Calculated properties

formula, system, theory, remark, net Bader charge on the molecule [e], length of the intramolecular bond (r_intra) [angstrom], maximum atomic displacement of the glass [angstrom], deformation energy of the glass [eV]
low-density non-crystalline SiO2, "one HF molecule, energetically preferred site in one glass model, centered 2.54 Å from the nearest atom of the unperturbed network, closest approach H–O at 1.64 Å, guest at rest", r2SCAN+rVV10, the glass is a bond-switching model, -0.04, 0.955, 0.15, 0.07